r²SCAN run on monoclinic barium yttrium indium silicide BaY3InSi2 (P21/c) finished: maximum local magnetic moment = 0.11 μ_B, net magnetization = 0.04 T, absolute spin polarisation at the Fermi level = 30 %, ferromagnetic stabilization energy relative to the lowest competing magnetic order = 9 meV per magnetic atom